Simulation summary

Q: What does HSE06 + one-dimensional multiphonon theory give for a Si antisite on the N site (Si_N) in β-silicon nitride (space group P63/m) (N site type: 3 × Si at mean 1.73 Å, spin polarization 0 μB at q = +1 and 1 μB at q = 0) (remark: one charge is never the lowest (negative U); depends on where the coupling is taken; such values missed their lab check badly, and real capture can be far faster)?
A: The electron capture cross section by direct multiphonon emission at 300 K for the defect in charge state +1 is 1.1e-14 cm², the electron capture cross section by direct multiphonon emission at 150 K for the defect in charge state +1 is 1.9e-14 cm², the electron capture cross section by direct multiphonon emission at 450 K for the defect in charge state +1 is 9.4e-15 cm², the electron trapping coefficient at 300 K via direct multiphonon emission, trap charge state +1 prior to capture is 1.5e-07 cm³/s and the local Arrhenius activation energy of the electron-capture cross-section σn at about 300 K, trap charge +1 before capture is -0.02 eV.

Q: What does r²SCAN + one-dimensional multiphonon theory with HSE06 coupling give for interstitial Ir (Ir_i) in 4H-silicon carbide (space group P63mc) (total magnetic moment 1 μB for q = 0 and 0 μB for q = -1) (remark: from an extrapolated curve; other routes probably dominate; such values missed their lab check badly, and real capture can be far faster)?
A: The σp (direct multiphonon, 300 K, q = -1) is 4.8e-20 cm².